r²SCAN+rVV10 run on Al(100) + 12.6 S/nm² (adsorbed on the bare surface), A = 1.27 nm² per surface cell (remark: a rebuilt layer, which a real surface needn't reach; from a provisional projection) finished: mean ICOHP of the intact back bonds to Al before the modification (surface Al bonded to 2 S of the added atoms) = -1.88 eV, mean ICOHP of the intact back bonds to Al after the modification (surface Al bonded to 2 S of the added atoms) = -1.75 eV
r²SCAN-D4//ωB97X-D3(BJ) run on vapor-phase oxidative addition (OA) step Pt(CH₂CHCH₂)₂ + HCl → PtH(CH₂CHCH₂)₂Cl (remark: the same calculation in ωB97M-V missed its lab check on activation energies) finished: activation enthalpy at 298 K (from separated reactants, singlet path) = 63.8 kJ/mol